Computed values

| formula | symmetry | method | result |
|---|---|---|---|
| Ca$_2$YbSbO$_6$ | Pc | r2SCAN | 5d orbital population per Yb atom (occupied states) 1.1; centroid of the occupied Yb 5d PDOS (E$_{VBM}$ = 0) -2.55 eV; 4f orbital population per Yb atom (occupied states) 13; centroid of the occupied Yb 4f PDOS (E$_{VBM}$ = 0) -1.27 eV; 5s orbital population per Sb atom (occupied states) 0.7; centroid of the occupied Sb 5s PDOS (E$_{VBM}$ = 0) -7.32 eV |
| RaLuSi$_4$N$_7$ | P6$_3$mc | r2SCAN | 2p orbital population per N atom (occupied states) 4.5; centroid of the occupied N 2p PDOS (E$_{VBM}$ = 0) -3.18 eV |
| ordered Hg$_{0.5}$Cd$_{0.5}$S | P$\bar{4}$m2 | r²SCAN+rVV10 | 5d orbital population per Hg atom (occupied states) 10; centroid of the occupied Hg 5d PDOS (E$_{VBM}$ = 0) -6.25 eV; 4d orbital population per Cd atom (occupied states) 10; centroid of the occupied Cd 4d PDOS (E$_{VBM}$ = 0) -7.85 eV; 3p orbital population per S atom (occupied states) 5.1; centroid of the occupied S 3p PDOS (E$_{VBM}$ = 0) -2.38 eV |
| BaPt$_3$Ga$_2$ | P6/mmm | r2SCAN | 5p orbital population per Ba atom (occupied states) 5.9; barycentre of the filled part of the Ba 5p band referenced to the Fermi energy -13.61 eV; 5d orbital population per Pt atom (occupied states) 9.1; barycentre of the filled part of the Pt 5d band referenced to the Fermi energy -3.63 eV; 4s orbital population per Ga atom (occupied states) 1.3; barycentre of the filled part of the Ga 4s band referenced to the Fermi energy -7.23 eV |
| K$_5$CoO$_2$Te | P4/mmm | r²SCAN+rVV10 | 5s orbital population per Te atom (occupied states) 1.8; centroid of the occupied Te 5s PDOS (E$_{VBM}$ = 0) -10.64 eV; 5p orbital population per Te atom (occupied states) 5.3; centroid of the occupied Te 5p PDOS (E$_{VBM}$ = 0) -2.22 eV |
| Sr$_2$PtCu | Amm2 | r2SCAN | 5d orbital population per Pt atom (occupied states) 9.5; barycentre of the filled part of the Pt 5d band referenced to the Fermi energy -2.89 eV; 3d orbital population per Cu atom (occupied states) 9.9; barycentre of the filled part of the Cu 3d band referenced to the Fermi energy -2.82 eV |
| U3Cu4Ge4 | Immm | r2SCAN | 6d orbital population per U atom (occupied states) 2.8; barycentre of the filled part of the U 6d band referenced to the Fermi energy -3.10 eV; 5f orbital population per U atom (occupied states) 3.0; barycentre of the filled part of the U 5f band referenced to the Fermi energy -0.58 eV; 3d orbital population per Cu atom (occupied states) 9.7; barycentre of the filled part of the Cu 3d band referenced to the Fermi energy -3.42 eV |
| Sc$_2$V$_4$Zn$_3$C$_3$ | C2/c | r2SCAN | 3d orbital population per Sc atom (occupied states) 1.9; barycentre of the filled part of the Sc 3d band referenced to the Fermi energy -2.32 eV; 3d orbital population per V atom (occupied states) 3.9; barycentre of the filled part of the V 3d band referenced to the Fermi energy -2.31 eV; 3d orbital population per Zn atom (occupied states) 9.9; barycentre of the filled part of the Zn 3d band referenced to the Fermi energy -7.15 eV |
| Fe$_2$Al$_9$Si$_4$O$_{24}$ | C2/m | r²SCAN+U | 3d orbital population per Fe atom (occupied states) 5.9; centroid of the occupied Fe 3d PDOS (E$_{VBM}$ = 0) -5.65 eV; 3p orbital population per Al atom (occupied states) 0.7; centroid of the occupied Al 3p PDOS (E$_{VBM}$ = 0) -6.35 eV; 3p orbital population per Si atom (occupied states) 0.9; centroid of the occupied Si 3p PDOS (E$_{VBM}$ = 0) -6.99 eV |
| NaAg$_2$Bi$_3$S$_6$ | C2/m | r2SCAN | 4d orbital population per Ag atom (occupied states) 9.9; centroid of the occupied Ag 4d PDOS (E$_{VBM}$ = 0) -3.15 eV; 6s orbital population per Bi atom (occupied states) 2.0; centroid of the occupied Bi 6s PDOS (E$_{VBM}$ = 0) -10.33 eV; 6p orbital population per Bi atom (occupied states) 2.2; 3p orbital population per S atom (occupied states) 4.8 |
| CaLa$_2$Ga$_6$ | P6/mmm | r2SCAN | 4p orbital population per Ga atom (occupied states) 2.4; barycentre of the filled part of the Ga 4p band referenced to the Fermi energy -2.32 eV |
| Ag$_2$PO$_4$ | P$\bar{1}$ | r2SCAN | 4d orbital population per Ag atom (occupied states) 9.6; centroid of the occupied Ag 4d PDOS (E$_{VBM}$ = 0) -2.63 eV; 3p orbital population per P atom (occupied states) 1.0; centroid of the occupied P 3p PDOS (E$_{VBM}$ = 0) -5.99 eV; 2p orbital population per O atom (occupied states) 5.0; centroid of the occupied O 2p PDOS (E$_{VBM}$ = 0) -3.94 eV |
| YMgAg$_2$ | Fm$\bar{3}$m | r2SCAN | 4d orbital population per Y atom (occupied states) 2.5; barycentre of the filled part of the Y 4d band referenced to the Fermi energy -1.91 eV; 4d orbital population per Ag atom (occupied states) 9.8; barycentre of the filled part of the Ag 4d band referenced to the Fermi energy -5.16 eV |
| ScNiIrSn | F$\bar{4}$3m | r2SCAN | 5s orbital population per Sn atom (occupied states) 1.3; barycentre of the filled part of the Sn 5s band referenced to the Fermi energy -8.99 eV; 5p orbital population per Sn atom (occupied states) 3.0; barycentre of the filled part of the Sn 5p band referenced to the Fermi energy -4.33 eV |
| SrGeS$_2$ | Pm | r2SCAN | 4s orbital population per Ge atom (occupied states) 1.7; centroid of the occupied Ge 4s PDOS (E$_{VBM}$ = 0) -7.14 eV; 4p orbital population per Ge atom (occupied states) 2.1; 3p orbital population per S atom (occupied states) 4.9; centroid of the occupied S 3p PDOS (E$_{VBM}$ = 0) -2.65 eV |
| BaZn3(CO3)4 | R32 | r2SCAN | 5p orbital population per Ba atom (occupied states) 5.9; centroid of the occupied Ba 5p PDOS (E$_{VBM}$ = 0) -10.61 eV; 3d orbital population per Zn atom (occupied states) 10; centroid of the occupied Zn 3d PDOS (E$_{VBM}$ = 0) -4.51 eV; 2p orbital population per C atom (occupied states) 1.4; centroid of the occupied C 2p PDOS (E$_{VBM}$ = 0) -6.52 eV |
| La7Co2Zn2 | Cmmm | r2SCAN | 5d orbital population per La atom (occupied states) 2.4; barycentre of the filled part of the La 5d band referenced to the Fermi energy -1.38 eV; 4f orbital population per La atom (occupied states) 0.2; barycentre of the filled part of the La 4f band referenced to the Fermi energy -1.17 eV; 3d orbital population per Co atom (occupied states) 7.9; barycentre of the filled part of the Co 3d band referenced to the Fermi energy -1.69 eV |
| C$_{12}$H$_7$LaN$_2$O$_7$ | Cc | r²SCAN+rVV10 | 2p orbital population per O atom (occupied states) 4.7; centroid of the occupied O 2p PDOS (E$_{VBM}$ = 0) -3.84 eV; 2p orbital population per N atom (occupied states) 3.5; centroid of the occupied N 2p PDOS (E$_{VBM}$ = 0) -4.24 eV; 1s orbital population per H atom (occupied states) 0.5; centroid of the occupied H 1s PDOS (E$_{VBM}$ = 0) -6.52 eV |
| Fr$_2$TlRhF$_6$ | Fm$\bar{3}$m | r2SCAN | 6s orbital population per Tl atom (occupied states) 1.8; centroid of the occupied Tl 6s PDOS (E$_{VBM}$ = 0) -3.23 eV; 6p orbital population per Tl atom (occupied states) 0.5; centroid of the occupied Tl 6p PDOS (E$_{VBM}$ = 0) -5.48 eV; 4d orbital population per Rh atom (occupied states) 7.1; centroid of the occupied Rh 4d PDOS (E$_{VBM}$ = 0) -1.63 eV |
| La2PdP2 | P63/mmc | r2SCAN | 5d orbital population per La atom (occupied states) 1.9; 4f orbital population per La atom (occupied states) 0.2; barycentre of the filled part of the La 4f band referenced to the Fermi energy -2.00 eV; 4d orbital population per Pd atom (occupied states) 9.2; barycentre of the filled part of the Pd 4d band referenced to the Fermi energy -3.41 eV; 3p orbital population per P atom (occupied states) 3.9 |
| La$_3$In$_3$Al$_2$ | Cmcm | r2SCAN | 5d orbital population per La atom (occupied states) 2.2; barycentre of the filled part of the La 5d band referenced to the Fermi energy -1.70 eV; 4f orbital population per La atom (occupied states) 0.1; barycentre of the filled part of the La 4f band referenced to the Fermi energy -1.31 eV; 5s orbital population per In atom (occupied states) 1.1; barycentre of the filled part of the In 5s band referenced to the Fermi energy -5.78 eV |
| CH$_3$NH$_3$C$_4$H$_5$O$_6$ | P1 | r²SCAN+rVV10 | 2p orbital population per N atom (occupied states) 3.7; centroid of the occupied N 2p PDOS (E$_{VBM}$ = 0) -6.94 eV |
| PrNi$_3$In$_6$ | Pmmn | r2SCAN | 5p orbital population per In atom (occupied states) 2.1; barycentre of the filled part of the In 5p band referenced to the Fermi energy -3.29 eV |
| VRhIrGa | I-4m2 | r2SCAN | 4s orbital population per Ga atom (occupied states) 1.2; barycentre of the filled part of the Ga 4s band referenced to the Fermi energy -7.86 eV; 4p orbital population per Ga atom (occupied states) 2.4; barycentre of the filled part of the Ga 4p band referenced to the Fermi energy -4.29 eV |